Calculated properties

DFT (r2SCAN) gives Mg10Si3O14F4 (Pnnm) an isochoric specific heat capacity (298 K) of 0.856 J g⁻¹ K⁻¹.

r²SCAN+rVV10 predicts that orthorhombic BaFe₂Se₃ (Pmc2₁) has an isochoric specific heat capacity (298 K) of 0.293 J g⁻¹ K⁻¹.

r²SCAN+rVV10 gives monoclinic ordered Cd₀.₅Zn₀.₅Se (Cm) an isochoric specific heat capacity (298 K) of 0.284 J g⁻¹ K⁻¹.

DFT (r2SCAN) gives CaBiO3 (R3) an isochoric specific heat capacity (298 K) of 0.354 J g⁻¹ K⁻¹.

DFT (r2SCAN) gives tetragonal ordered Mg₀.₉₃₇₅Zn₀.₀₆₂₅O (P4/mmm) an isochoric specific heat capacity (298 K) of 0.862 J g⁻¹ K⁻¹.

DFT (r2SCAN) predicts that Ca2ZnHfS5 (Cmc21) has an isochoric specific heat capacity (298 K) of 0.425 J g⁻¹ K⁻¹.

r²SCAN+rVV10 predicts that monoclinic Cs₅TlCl₆ (C2/m) has an isochoric specific heat capacity (298 K) of 0.272 J g⁻¹ K⁻¹.

r²SCAN+rVV10 gives tetragonal CsCd₄As₃ (P4/mmm) an isochoric specific heat capacity (298 K) of 0.241 J g⁻¹ K⁻¹.